Calculated properties

Within r2SCAN+rVV10, a near-interface Si dangling bond with three O back-bonds at SiO2/Si-strained Si0.75Ge0.25(001) (3.6 Å into the amorphous SiO2 from interface 2, total charge 0, reaction: Si• + H2O → Si-OH + H) (remark: one path at one site in one model; the bonds that change differ from those named; the released atom ends up bonded, not free; not checked against measurements) is found to have an EFS relative to neutral DB + H2O(g) of -2.03 eV.